Computed values

Calculations on monoclinic silver hafnium fluoride (Ag3HfF7) (space group No. 8) with PBEsol yield an isotropic shear modulus μ (Hill approximation) of 9.88 GPa, an aggregate Young's modulus Y (VRH) of 27.37 GPa and a ν (Hill average) of 0.385. Calculations on the (100) surface of orthorhombic Ni-Cu-Al compound Ni3Cu2Al5 (space group No. 65) (4.1 Å slab) with r2SCAN yield an average distance from each atom to its closest neighbor of 2.467 Å, a height difference between the highest and lowest nuclei in the film of 2.214 Å and a closest atom–atom distance of 2.434 Å. With r2SCAN, we obtain for the (0001) surface of trigonal Mn-Pt-Ni compound MnPt2Ni9 (space group No. 164) (18.6 Å slab) a WF of 4.91 eV. With PET-OMat-S (machine-learned potential), we obtain for tetragonal Nb-Co compound Nb8Co (space group No. 139) (remark: without LO-TO splitting) an ω_max(Γ) of 221 1/cm. Calculations on the (0001) surface of trigonal cadmium antimonide (CdSb2) (space group No. 164) (11.0 Å slab) with HSE06 yield a DOS near E_F (about ±0.2 eV) of 0.466 states/eV per atom. With r2SCAN+D3(BJ), we obtain for a neutral Sb vacancy (site 1 of 5) in BiSb5Se6Te3 (space group P1) (30-atom cell) a theoretical largest energy gap near the Fermi level of 0.684 eV and a theoretical energy gap between occupied and unoccupied states of 0.000 eV. Calculations on the (001) surface of orthorhombic La-Ni-Au compound LaNiAu2 (space group No. 63) (15.0 Å slab) with HSE06 yield a theoretical electronic band gap of 0.00 eV. Calculations on the (001) surface of orthorhombic magnesium orthogermanate (space group No. 70) (5.4 Å slab) with r2SCAN+D3(BJ)-ATM yield an ionization potential of 6.89 eV. With PBEsol, we obtain for a neutral oxygen vacancy (2-fold site) in monoclinic manganese copper oxide (MnCu2O5) (space group No. 12) (supercell size: 32 atoms, reference: pure elements) (remark: doubtful) a defect formation enthalpy ΔH_f of 3.13 eV. Calculations on an aluminum dopant on a gallium site in rhombohedral ordered In0.625Ga0.375As (space group No. 146) (site fraction 1/6) with r2SCAN yield a unit-cell parameter a of 10.33 Å, a lattice parameter c of 12.55 Å, an average of the 4 shortest interatomic distances from the doping site of 2.523 Å and a lattice volume change on a per-atom basis of -0.051 %. With r2SCAN+rVV10, we obtain for a neutral Ni vacancy in NiGaSn (space group F-43m) (24-atom cell, from the pure elements) a defect formation enthalpy ΔH_f of 1.17 eV. With HSEsol, we obtain for a neutral native zinc interstitial in orthorhombic Ni-Zn-Ga compound NiZnGa (space group No. 47) (36-atom simulation cell) a DOS near E_F (about ±0.4 eV) of 0.274 states/eV per atom.